Calculated properties

crystal & symmetry & method & result & lab value \\
\hline
CsNaOsCl$_{6}$ & No. 5 & r2SCAN+rVV10 & electron density of states mass 17 m_e; effective density of conduction states at 300 K 1.8e+21 per cm³; distance to the next conduction band of its spin 0.00 eV; hole mass 9.3 m_e; hole density of states mass 9.3 m_e; effective density of valence states at 300 K 7.1e+20 per cm³ & - \\
Hf$_{4}$RuCu & No. 123 & r2SCAN & elastic constant (C11) 263 GPa; elastic constant (C12) 79.3 GPa; elastic constant (C13) 96.6 GPa; elastic constant (C33) 201 GPa; elastic constant (C44) 66.4 GPa; elastic constant (C66) 59.1 GPa & - \\
FeIr2 & Cmcm & r2SCAN & bulk modulus 281 GPa & - \\
C7H7NO3 & P-1 & r2SCAN+rVV10 & shear modulus 5.4 GPa; Young's modulus 14.3 GPa; Poisson ratio 0.31; density 1.50 g/cm³; hydrostatic bulk modulus 11.8 GPa; universal anisotropy index 5.9 & - \\
Lu$_{2}$O$_{2}$Se & No. 194 & r2SCAN & electrons per atom (filled shells, Se 4p) 4.7; band centre from the valence band top (filled shells, Se 4p) -2.19 eV & - \\
LaAlSn & No. 109 & r2SCAN & mean Bader charge (La) 1.36 e; mean Bader charge (Al) 0.71 e; mean Bader charge (Sn) -2.07 e & - \\
Zr$_{3}$Fe$_{8}$Al & No. 160 & r2SCAN & resistivity times mean free path along worst axis 26.2 ×10⁻¹⁶ Ω m²; spin polarisation of current 29 % & - \\
Sc$_{2}$Co$_{5}$P$_{3}$ & No. 36 & r2SCAN & net moment 0.29 μB/atom & - \\
Tutton's salt Cs$_{2}$Fe(SO$_{4}$)$_{2}$·6H$_{2}$O & - & r2SCAN+U shifted to the HSE06 gap & refractive index at 589 nm (at 31° from a) 1.54; refractive index at 589 nm (along b) 1.55; refractive index at 589 nm (at 15° from c) 1.55 & refractive index = 1.509 (monoclinic, at 589 nm, greatest principal value) \\
Li$_{3}$Pd$_{3}$Al$_{2}$ & No. 160 & r2SCAN & mean Bader basin volume (Li) 3.2 Å³; mean Bader basin volume (Pd) 26.4 Å³; mean Bader basin volume (Al) 10.3 Å³ & - \\
KRhP & P4/nmm & r2SCAN+rVV10 & field gradient Vzz (K) -1.35 ×10²¹ V/m²; field gradient's asymmetry (K) 0.00; quadrupole coupling size (K) 1.97 MHz; highest NQR line (K) 0.986 MHz; field gradient Vzz (Rh) 0.97 ×10²¹ V/m²; field gradient's asymmetry (Rh) 0.00 & - \\
CaLaCuGaO$_{5}$ & No. 8 & r2SCAN+U & net moment 0.00 μB/atom & - \\
S$_{4}$N$_{2}$ & No. 102 & r2SCAN+rVV10 & computed least direct gap 1.66 eV & - \\
SrBiO$_{3}$ & No. 148 & r2SCAN & quadrupole coupling size (O) 6.34 MHz; highest NQR line (O) 1.90 MHz & - \\
Sr$_{2}$Au$_{2}$Sb & No. 71 & r2SCAN+rVV10 & states at Fermi level with spin-orbit coupling 0.37 per eV per atom & - \\
Zr$_{3}$Bi & No. 123 & r2SCAN & reflectance (450 nm) 52 %; reflectance (550 nm) 53 %; reflectance (633 nm) 54 %; reflectance (650 nm) 54 % & - \\